Calculated properties

1. molybdenum dinitride [P6₃/mmc]: DFT (r2SCAN) electron effective mass mn* (density of states) 4.7 m_0, effective density of states in the conduction band at 300 K 2.5e+20 cm^-3, CB1–CB2 separation 0.00 eV, mh 0.51 m_0, hole density-of-states effective mass 1.3 m_0, valence-band effective DOS at 300 K 3.5e+19 cm^-3
2. Pb2 S1 Te1 [R-3m]: r2SCAN+rVV10 electron effective mass mn* (density of states) 0.36 m_0, effective density of states in the conduction band at 300 K 5.4e+18 cm^-3, CB1–CB2 separation 0.96 eV, mh 0.16 m_0, hole density-of-states effective mass 0.28 m_0, valence-band effective DOS at 300 K 3.7e+18 cm^-3
3. C₂₀H₆F₈N₆O₆ [P-1]: r2SCAN+rVV10 electron effective mass mn* (density of states) 6.9 m_0, effective density of states in the conduction band at 300 K 4.5e+20 cm^-3, CB1–CB2 separation 0.01 eV, hole density-of-states effective mass 17 m_0, valence-band effective DOS at 300 K 1.7e+21 cm^-3, energy separation between the two highest valence bands 0.03 eV
4. CaFe(NO)(CN)₅·4H₂O [P-1]: r2SCAN+rVV10 electron effective mass mn* (density of states) 27 m_0, effective density of states in the conduction band at 300 K 3.6e+21 cm^-3, CB1–CB2 separation 0.00 eV, mh 10 m_0, mh* (∥ layers) 6.8 m_0, hole density-of-states effective mass 15 m_0